Calculated properties

compound & space group & case & theory & average nearest-neighbor outward relaxation at the defect site [Å] & largest atomic shift in the host crystal [Å] \\
\hline
Mo₂Nb₅Ti₅ & C2/m, monoclinic & neutral Ti vacancy defect (Vac_{Ti}) (next to 6 Mo, 6 Nb and 2 Ti), 36-atom supercell & DFT (r2SCAN) & -0.027 & 0.186 \\
MgPt2Pd8 & P-1 & neutral Pd vacancy (site 4 of 4), 33-atom cell & DFT (r2SCAN) & -0.042 & 0.080 \\
Zn₅Hg₃S₃Se₅ & P3m1, trigonal & neutral Se vacancy defect (Vac_{Se}) (site 5 of 5), 48-atom supercell & hybrid DFT (HSE06) & -0.287 & 0.624 \\
In2Al6P5As3 & P3m1 & neutral P vacancy (site 3 of 5), 48-atom cell & DFT (r2SCAN) & -0.267 & 0.381 \\
SrTe2 & I4/mcm & neutral Sr vacancy, 48-atom cell & DFT (r2SCAN) & -0.004 & 0.106 \\
AuRh₃Y₂ & R3̄m, rhombohedral & neutral Y on the Rh site (Y_{Rh}), 24-atom supercell & DFT (r2SCAN) & 0.016 & 0.178 \\
GaPt₉Mg₂ & P4/mmm, tetragonal & neutral Pt vacancy defect (Vac_{Pt}) (site 4 of 4), 24-atom supercell & DFT (r2SCAN) & -0.046 & 0.118 \\
MgY3Ir2RhZn2 & Amm2 & neutral Zn-on-Rh antisite, 36-atom cell & DFT (r2SCAN) & 0.045 & 0.059 \\
Co₁₂MoNb₂Ta & I4mm, tetragonal & neutral Nb vacancy defect (Vac_{Nb}) (site 2 of 2), 32-atom supercell & DFT (r2SCAN) & -0.118 & 0.133 \\
Fe2Co5Ni5 & C2/m & neutral Fe-on-Ni antisite (next to 5 Co, 3 Fe and 4 Ni), 36-atom cell & DFT (r2SCAN) & 0.018 & 0.062 \\
Sr2Cu3Al6 & P31m & neutral Al-on-Cu antisite, 33-atom cell & DFT (r2SCAN) & 0.098 & 0.128 \\
WPtCu & P4/nmm & neutral Cu-on-W antisite, 54-atom cell & DFT (r2SCAN) & -0.017 & 0.039 \\
AlCu₅Ag₆ & Amm2, orthorhombic & neutral Cu vacancy defect (Vac_{Cu}) (next to 4 Ag and 8 Cu), 36-atom supercell & DFT (r2SCAN) & 0.009 & 0.212 \\
MoNbZr & Imma, orthorhombic & neutral Nb on the Zr site (Nb_{Zr}), 36-atom supercell & DFT (r2SCAN) & -0.019 & 0.025 \\
Cu₃Ca₂Ge & P6₃/mmc, hexagonal & neutral Ca vacancy defect (Vac_{Ca}), 36-atom supercell & DFT (r2SCAN) & -0.027 & 0.493 \\
Ru₂TaHf₃ & P4/mmm, tetragonal & neutral Ta vacancy defect (Vac_{Ta}), 24-atom supercell & DFT-PBEsol & -0.020 & 0.062 \\